{"formula": "Mg2PdAl3", "sg": "R-3m", "xc": "DFT (r2SCAN)", "wavelength (dip in reflectance) [nm]": 540, "reflectance (dip in reflectance) [%]": 65}